Calculated properties

AuSr4N (space group I41/a)
functional: DFT-r2SCAN
average QTAIM atomic volume of Sr: 27.3 Å³
average QTAIM atomic volume of Au: 62.2 Å³
average QTAIM atomic volume of N: 28.8 Å³

ScHfPd4 (space group C2/m)
functional: DFT-r2SCAN
mean atomic volume: 17 Å³/atom

LaSbO4 (lanthanum orthoantimonate) (space group I41/a), Mössbauer signal from 121Sb nuclei
functional: DFT-r2SCAN
isomer shift (IS) at the Sb site relative to InSb: 6.52 mm/s
quadrupole coupling eQV_zz at the Sb site: -3.08 mm/s
antimony electric field gradient (Vzz): 7.03 ×10²¹ V/m²
EFG asymmetry (Sb): 0.00

YTbCs2S4 (space group P-3m1)
functional: r2SCAN+rVV10
remark: 4f levels left out
energy above the ground-state hull: 0.0 meV atom⁻¹
mass per unit volume: 4.65 g/cm³

MgZn2As2O8 (space group P21/c)
functional: DFT-r2SCAN
electron density-of-states effective mass: 0.39 m₀
effective conduction band density of states (300 K): 6.1e+18 cm⁻³
energy offset of the second conduction band from the first: 2.11 eV
valence-band hole effective mass: 4.7 m₀
m*_DOS,h: 8.4 m₀
effective density of states for holes at T = 300 K: 6.2e+20 cm⁻³

Fe6Ca2P5 (space group I4/mmm)
functional: DFT-r2SCAN
logarithmic derivative of the magnetic moment with respect to volume: 1.30
bulk modulus (K): 59.3 GPa

WScYO6 (space group P-31c)
functional: DFT-r2SCAN
B0: 157 GPa

InPtZr (space group P-62c)
functional: DFT-r2SCAN
ρλ along the worst axis: 82.9 ×10⁻¹⁶ Ω m²

PuNi3-type Ni3Y
functional: DFT-r2SCAN
Drude plasma frequency: 2.76 eV
r.m.s. Fermi speed: 2.46 ×10⁵ m/s
ρ0 × λ: 17.6 ×10⁻¹⁶ Ω m²
ωp,min: 2.42 eV
plasma frequency along the direction where it is highest: 2.91 eV
ρλ product along the best axis: 16.4 ×10⁻¹⁶ Ω m²

H2SO5 (space group Pbca)
functional: r2SCAN+rVV10
electron effective mass along a: 0.80 m₀
electron effective mass me* along the b direction: 21 m₀
electron m* (∥ c): 24 m₀

CaMn2(PO4)2 (space group C2/c)
functional: r2SCAN+U
average QTAIM atomic volume of Ca: 12.4 Å³
average QTAIM atomic volume of Mn: 11.1 Å³
average QTAIM atomic volume of P: 2.8 Å³
average QTAIM atomic volume of O: 15.7 Å³

Zn7Au2Ag2 (space group C2/m)
functional: DFT-r2SCAN
Ag 4d PDOS per atom integrated over occupied states: 9.9
centre of gravity of the occupied Ag 4d states with respect to the Fermi energy: -5.60 eV
Au 5d PDOS per atom integrated over occupied states: 9.8
centre of gravity of the occupied Au 5d states with respect to the Fermi energy: -5.41 eV
Zn 3d PDOS per atom integrated over occupied states: 10
centre of gravity of the occupied Zn 3d states with respect to the Fermi energy: -7.99 eV

BiIn3Mg12 (space group P4/mmm)
functional: DFT-r2SCAN
Bi 6p PDOS per atom integrated over occupied states: 4.6
centre of gravity of the occupied Bi 6p states with respect to the Fermi energy: -3.27 eV

Cu5Pt3 (space group C2/m)
functional: DFT-r2SCAN
orbital-resolved DOS at EF for Pt 5d (eV⁻¹ per Pt atom): 0.59
orbital-resolved DOS at EF for Cu 3d (eV⁻¹ per Cu atom): 0.22

Ni3CoY3 (space group C2/m)
functional: DFT-r2SCAN
mean atomic volume: 19 Å³/atom

C10H14N2O4S (space group P-1)
functional: r2SCAN+rVV10
average QTAIM atomic volume of C: 8.1 Å³
average QTAIM atomic volume of H: 6.4 Å³
average QTAIM atomic volume of O: 15.8 Å³
average QTAIM atomic volume of N: 14.8 Å³
average QTAIM atomic volume of S: 22.2 Å³

HgRb6S4 (space group P63mc)
functional: r2SCAN+rVV10
elastic constant C11: 40.5 GPa
elastic constant C12: 18.8 GPa
elastic constant C13: 17.0 GPa
elastic constant C33: 26.0 GPa
elastic constant C44: 10.7 GPa

C6H12N10O3 (space group P-1)
functional: DFT-HSE06
computed direct band gap: 5.41 eV
computed energy gap including spin-orbit interaction: 5.41 eV

ScMgAgF6 (space group P-31c)
functional: r2SCAN shifted to the HSE06 gap
long-wavelength index of refraction: 1.49
high-frequency dielectric constant: 2.21
n at 589 nm: 1.50
birefringence in the long-wavelength limit: 0.020
birefringence at 589 nm: 0.021
Abbe number: 70

GaCo4Fe7 (space group P-1)
functional: DFT-r2SCAN
Ga 4p PDOS per atom integrated over occupied states: 3.0
centre of gravity of the occupied Ga 4p states with respect to the Fermi energy: -4.12 eV

TaUCsS6 (space group P312)
functional: r2SCAN+rVV10
ab-plane effective electron mass: 43 m₀

CuRhCa (space group Imma)
functional: DFT-r2SCAN
optical reflectivity R at 450 nm: 56 %
optical reflectivity R at 550 nm: 59 %
optical reflectivity R at 633 nm: 60 %
optical reflectivity R at 650 nm: 60 %

LaCu3Se3 (space group P-31m)
functional: DFT-r2SCAN
lanthanum electric field gradient (Vzz): -1.59 ×10²¹ V/m²
EFG asymmetry (La): 0.00
La quadrupolar coupling constant CQ (absolute value): 7.94 MHz
highest NQR transition frequency for La: 1.70 MHz
copper electric field gradient (Vzz): -1.06 ×10²¹ V/m²
EFG asymmetry (Cu): 0.88

Np3LiCs4O12 (space group Immm)
functional: DFT-HSE06
computed direct band gap: 2.86 eV